Simulation summary

rev-vdW-DF2 run on the reaction CH3NC(CH3)(O)NCH3* → Me-amd* + O* on Co(0001), Me-amd: N,N'-dimethylacetamidinate finished: transition-state C–O bond length for the bond being broken = 1.64 angstrom, absolute value of the transition-state imaginary frequency, frozen slab = 297 cm^-1, Bader charge on the adsorbate in the transition state (net) = -1.34 e, ZPE difference between transition state and initial state = -0.04 eV
RPBE//rev-vdW-DF2 run on reaction NiCp(NO)* + O* → Ni(NO)* + cyclo[CH(O)CHCHCHCH]* on Ni(111) (remark: the barrier may be too low, as DFT didn't follow the whole path; only an estimate, as no saddle converged) finished: transition-state energy relative to the separately adsorbed reactants = 2.82 eV
r2SCAN+rVV10 run on α-cristobalite SiO2(101) surface with 4.9 single silanol groups per nm², band of the O-C stretch of CH3 bonded to O (one mode per cell) at the reacting site after the step O-H* + SiMe3(OMe) → O-SiMe2(OMe)* + CH4, supercell cross-section 1.6 nm² (remark: the product may have lower forms) finished: average length of the bonds undergoing the stretching vibration = 1.436 angstrom, k∥ (Cartesian, interatomic, along the bond) = 19.5 eV/Å²
r2SCAN meta-GGA run on wurtzite aluminum nitride (P63mc, no. 186), complex of a substitutional sulfur impurity at the nitrogen site and a substitutional gallium impurity at the aluminum site, q = +1 (remark: such values missed their lab check, which had only other elements) finished: initial-state Al 2p core-level binding energy shift relative to the pristine crystal, averaged over 2 atoms at 2.8 Å from the defect center (lower value of 2 inequivalent site types at that distance) = 0.69 eV, Al 2p BE(defective) − BE(pristine), initial state only, single atom, higher-valued of 2 kinds of site at 2.8 Å from the defect centre = 0.77 eV, defect-induced change in the 2p binding energy of one aluminum atom 3.0 Å from the center of the defect (initial-state model, relative to the perfect crystal) = 0.63 eV, defect-induced change in the 2p binding energy of one aluminum atom 3.2 Å from the center of the defect (initial-state model, relative to the perfect crystal) = 0.40 eV, Al 2p binding-energy shift from the defect-free crystal in the initial-state approximation (average of 2 atoms 3.6 Å from the defect center) = 0.36 eV, defect-induced change in the 2p binding energy of one aluminum atom 3.8 Å from the center of the defect (initial-state model, relative to the perfect crystal) = 0.29 eV
transition-state theory on r2SCAN+rVV10 run on slab of Ge(111) whose top-layer atoms are each capped with one H, etch step (*Ge)GeH(OH)2 + HCl(g) → *GeH + GeHCl(OH)2(g) (HCl breaking the last Ge-Ge back bond), supercell cross-section 1.25 nm² (remark: this method missed its lab check on barriers) finished: log10(r/s⁻¹) for barrier crossing per vacant site from the gas at 1 Torr and 25 °C = -14.9, log10(r/s⁻¹) for barrier crossing per vacant site from the gas at 1 Torr and 250 °C = -7.6, log10(r/s⁻¹) for barrier crossing per vacant site from the gas at 1 Torr and 600 °C = -3.5, log10(k/s⁻¹) for barrier crossing from the adsorbed state at 25 °C = -11.3, log10(k/s⁻¹) for barrier crossing from the adsorbed state at 250 °C = -1.2, log10(k/s⁻¹) for barrier crossing from the adsorbed state at 600 °C = 4.1
TASK on r2SCAN geometries run on aluminum-doped diamond (Fd-3m, 1.56% of C sites substituted, 2.8×10²¹ cm⁻³), periodic charge-neutral doping, pristine r2SCAN lattice constants, SOC not included (remark: not checked against measurements; its carriers are neither clearly free nor bound; the valence band edge is ill-defined) finished: doping-induced shift of the lowest sublevel of the split valence band edge = -1.209 eV, spectral weight carried by the lowest component of the split valence band maximum = 25 %, dopant-induced energy shift of the second-lowest-lying state split from the valence-band edge = 0.557 eV, weight of the second-lowest split VBM level in the spectral function = 72 %
optB88-vdW//rev-vdW-DF2 run on acac* → CH3C(O)CHC(CH2)O* + H* on Al/Ru-terminated RuAl(110), acac: acetylacetonate (remark: the same calculation in rev-vdW-DF2 missed its lab check) finished: Ea from the adsorbed reactant = 0.57 eV
rev-vdW-DF2 run on reaction Rh(acac)(CO)2* + O* → Rh(CH3C(O)CHC(CH2)O)(CO)2* + OH* on Rh(211) precovered with 7.9 O per nm², 1.78 nm² cell, acac: acetylacetonate (remark: this method missed its lab check on clean surfaces' barriers; the surface itself rearranges; the layer rearranges into a higher form than its reference, and a lower one may exist; the barrier may be too high, as the path starts above the reactants' lowest state) finished: transition-state energy relative to the separately adsorbed reactants = 1.41 eV
rev-vdW-DF2 run on manganese cluster (n = 6) on a monolayer MoSe2 support, lowest-energy structure found, unreacted with the surface (remark: the same calculation in r2SCAN+rVV10 missed its lab check; its magnetic state differs between methods) finished: Eb = [n E_adatom/slab − E_cluster/slab − (n − 1) E_slab]/n = 1.16 eV, cohesive energy per atom of the adsorbed cluster, including its bonding to the surface, vs. free atoms (positive = bound) = 1.89 eV
r2SCAN+rVV10 run on polar orthorhombic ZrO2 with Sn substituting for 6.25% of the cations, coherent with the (001) plane of the polar phase at -2% biaxial strain, in its own most stable orientation, one SQS supercell (Zr30Sn2O64) (remark: not checked against measurements) finished: shortest lattice parameter of the pseudocubic cell = 4.956 angstrom, intermediate pseudocubic lattice constant = 5.170 angstrom, long-axis lattice parameter of the pseudocubic cell = 5.294 angstrom
r2SCAN+rVV10 run on Mg/Ta(110) (single adatom) finished: d(ad–Ta), shortest, most stable site = 2.88 angstrom, Δz from the clean surface's topmost atom, at the most stable binding site = 2.32 angstrom, QTAIM (Bader) charge at the minimum-energy site = 1.03 e, unsigned Hirshfeld spin moment of the adatom in its ground-state adsorption site = 0.00 μB
CCSD(T)//ωB97X-D3(BJ) run on oxidative addition MoCl4(g) + SiHCl3(g) → MoH(SiCl3)Cl4(g) (remark: the same calculation in ωB97M-V missed its lab check on transition metals' reaction enthalpies) finished: enthalpy of reaction at 298 K = 122.1 kJ/mol